At the rev-vdW-DF2 level, Fe3Ni5Pt8 (Amm2) shows a density of states within about 0.4 eV of the Fermi level of 1.209 states/eV per atom, a spin polarisation near the Fermi level of -32.66 % and a largest spin moment on one atom of 2.917 μB.